Cd1 Mg2 S2 Se1 (Cmc2_1, #36), (100) surface, 6.2 Å thin film
functional: r2SCAN+D4
electron affinity: 3.1 eV